Calculations on a Bi<sub>As</sub> center in luzonite Ga<sub>0.75</sub>Al<sub>0.25</sub>As (atomically ordered alloy) with DFT-r2SCAN yield a bismuth Bader net charge at a total defect charge of 0 of -0.72 e.